We ran r²SCAN on Sn on the Sb site (site 3 of 3) in Ga₆PAs₂Sb₃ (space group P1) (substitution level 1/6) and found that its lattice parameter a is 4.098 Å, its b lattice parameter is 7.209 Å, its lattice constant c is 11.03 Å, its ⟨d_NN⟩ (dopant site, 4-fold coordination) is 2.597 Å and its relative variation of the volume per atom is -0.414 %. We ran r²SCAN on Pt on the Ti site in C54 TiSi₂ (space group Fddd) (substitution level 1/12) and found that its lattice parameter a is 4.753 Å, its b lattice parameter is 8.260 Å, its lattice constant c is 8.524 Å, its ⟨d_NN⟩ (dopant site, 10-fold coordination) is 2.740 Å and its relative variation of the volume per atom is -0.091 %. We ran GGA-PBEsol on a (001) film of MgHf4N5 (about 9 Å thick ({100} on the underlying cubic axes)) and found that its lattice parameter a is 7.079 Å, its mean nearest-neighbour distance is 2.154 Å and its out-of-plane distance between the outermost atoms is 6.793 Å. When YTaN₂ (space group P6₃/mmc) is calculated with GGA-PBEsol, the lattice parameter a is 3.152 Å and the lattice constant c is 10.99 Å.